Computed values

Compound, Symmetry, Theory, Result
AcSe, P63/mmc, r2SCAN+rVV10, largest atomic moment 0.14 μB; magnetisation 0.00 T; size of the spin polarisation at Fermi level 0.0 %; lead of parallel spins over the best other order -50.6 meV per magnetic atom
CoBa₂O₃I, P4/nmm, r2SCAN+U+rVV10, largest atomic moment 2.11 μB; magnetisation 0.17 T